DFT results

Bi2Si3O9 [P63/m, no. 176], substitutional Hg impurity at the Bi site (Hg_Bi), 1 out of 4 by HSE (remark: doubtful: it includes the strain energy of another functional's geometry) → substitution energy E_sub 5.05 eV
WGe2 [I4/mmm], Hf substituting for W, 1 in 9 by r²SCAN → substitution energy E_sub -1.16 eV